First-principles data

According to r2SCAN, Zr substituting for Nb (3-fold site) in hexagonal perovskite Ba5Nb4O15 (1 in every 4 substituted) has a net μ_spin per cell of 1.001 μ_B and a largest atomic spin magnetic moment of 0.271 μ_B.

According to PBEsol+D3(BJ), γ-InSe [R3m] (remark: doubtful: it includes the strain energy of another functional's geometry) has a formation energy of -0.42 eV atom⁻¹. In the lab, it shows a formation enthalpy of -118 kJ/mol (rhombohedral, 298 K).